Compound & Space group & Method & Result \\
\hline
La2Pt3InSi4 & P-4m2 & DFT-r2SCAN & stiffness coefficient c$_{11}$ 207 GPa; stiffness coefficient c$_{12}$ 86.1 GPa; stiffness coefficient c$_{13}$ 104 GPa; stiffness coefficient c$_{33}$ 204 GPa; stiffness coefficient c$_{44}$ 69.8 GPa; stiffness coefficient c$_{66}$ 49.8 GPa \\
La3YMg2 & P2/m & DFT-r2SCAN & heat of formation -0.06 eV per atom \\
CsKSiSe2S & C2/m & r2SCAN+rVV10 & m$_{h}$* along b 3.1 mₑ; hole effective mass at 12° from the a* axis 3.3 mₑ; effective mass of holes at 12° to the c-axis 5.6 mₑ \\
BiInMg & F$\bar{4}$3m & DFT-HSE06 & calculated direct band gap 0.07 eV; calculated fundamental gap including spin–orbit effects 0.00 eV \\
Zn$_{3}$Ca$_{2}$Si & Fmmm & DFT-r2SCAN & average QTAIM charge of Ca 1.37 e; average QTAIM charge of Zn -0.53 e; average QTAIM charge of Si -1.16 e \\
CoCa$_{2}$Te$_{4}$O$_{10}$Cl$_{2}$ & P$\bar{1}$ & r2SCAN+U & ΔE$_{hull}$ 0.0 meV atom⁻¹; calculated density 4.60 g/cm³; energy of formation including the spin-orbit interaction -1.752 eV per atom \\
RuW$_{3}$Ta$_{4}$ & Pmmm & DFT-r2SCAN & Bader volume averaged over Ta sites 14.3 Å3; Bader volume averaged over W sites 18.7 Å3; Bader volume averaged over Ru sites 18.8 Å3 \\
MgAg$_{2}$Rb$_{3}$F$_{9}$ & P$\bar{3}$m1 & DFT-HSE06 & calculated direct band gap 0.40 eV \\